Simulation summary

* Mo(110) (clean surface), reaction MoF6 → MoF4* + F* + F* at a full inhibitor layer of pyridine (bound by pyridine → C5H4N* + ½ H2; 4.6 per nm²), less one molecule per cell,, 10 Pa gas pressure, 1.54 nm² cell: transition-state theory on optB88-vdW//r2SCAN+rVV10 (remark: not checked against measurements; an unconfirmed saddle; the inhibitors move aside, over an unknown barrier; the product can fall back, so it assumes a further step that takes 1 s; with estimated vibrations) lg(r_net / s⁻¹) per site, competing pathways excluded, T = 250 °C 4.2, lg(r_net / s⁻¹) per site, competing pathways excluded, T = 400 °C 4.1, lg(r_net / s⁻¹) per site, competing pathways excluded, T = 550 °C 4.0
* bare NiAl(110), butanethiol adsorbed, 0.92 nm² cell, gas at 10 Pa: transition-state theory on optB88-vdW//r2SCAN+rVV10 (remark: not checked against measurements) log10 θ_mol,eq (fractional, non-reactive) at 250 °C -6.0
* W(110) (clean surface), MoCl5 adsorbed on a full inhibitor layer of acetone (bound by acetone → C3H5O* + ½ H2; 4.7 per nm²), 10 Pa gas pressure, 1.48 nm² cell: transition-state theory on r2SCAN+rVV10 (remark: not checked against measurements; each molecule is taken to wait as the bound ion; the adsorbed precursor is ionized, so this holds only at about one per cell; with estimated vibrations) log10 θ_mol,eq (fractional, non-reactive) at 400 °C -0.1
* bare TiN(100), reaction C2H5S* + H2 → C2H6S + H* at a full inhibitor layer of diethyl sulfide (bound by Et2S → C2H5S* + C2H5*; 2.2 per nm²), 1.78 nm² cell: rev-vdW-DF2//r2SCAN+rVV10 (remark: r2SCAN+rVV10 missed its lab check on layers' densities and losses) energy barrier with respect to the adsorbed state 0.57 eV, ETS relative to the separated reactants 0.48 eV, ΔE, separated reactants → adsorbed products 0.49 eV, energy of the separated products relative to the separated reactants 1.60 eV, energy required to desorb the gaseous product 1.11 eV